Q: What does PET-OMat-S (machine-learned potential) give for Hf2PtSi2 (#127)?
A: The VRH shear modulus G is 83.64 GPa, the Young's modulus (Voigt–Reuss–Hill average) is 214.3 GPa, the elastic stiffness c11 is 259.2 GPa, the elastic stiffness c12 is 115.4 GPa, the elastic stiffness c13 is 123.8 GPa and the elastic stiffness c33 is 226.8 GPa.